Simulation summary

Formula, Case, Method, Remark, Infrared band strength per cell for out-of-plane polarisation [km/mol]
alpha-cristobalite SiO2 (101) surface carrying 4.9 × 10¹⁴ single silanols/cm², "band of the Hf-S stretch of SH bonded to Hf (mixed with the torsion of SH bonded to Hf; one mode per cell) at the reacting site after the step O-HfI3* + H2S → O-HfI2(SH)* + HI (earlier: HfI4 binds at O-H and loses I as HI), lateral cell size 1.6 nm²", PBEsol, "not checked against measurements; the product may have lower forms; less sure, as it couples to atoms that were held", 0.7